DFT results

crystal; symmetry; method; calculated band gap [eV]; measured
Na2O2; P-62m; DD-RSH-CAM; 7.4; -
tetragonal Ba2Mn2SnAs4; P-4m2; r2SCAN+rVV10; 0.3; -
hexagonal TiO2; P6222; HSE06; 5.1; TiO2 (phase not stated): band gap 3.2 eV
LiMnP2O7; C2; r2SCAN+U; 1.4; -
K3Ta3O6(BO3)2; P-62m; HSE06; 4.2; band gap 4.0 eV (powder, polymerisable complex gel synthesis)
Sr2Mn2SbAs3; Pmn21; r2SCAN+rVV10; 0.0; -
tetragonal Cs2NaLaAs2; P-4m2; HSE06 with spin-orbit coupling; 1.9; -
rhombohedral MgCN2; R-3m; TASK; 5.2; -
trigonal BaMg5Sb4; P-3m1; HSE06; 0.8; -
orthorhombic K3Cu4S8; Imm2; r2SCAN; 0.0; -
tetragonal Li2WSe4; I-42m; HSE06; 2.1; -
Ac3BiTe6; R-3c; r2SCAN+rVV10; 1.1; -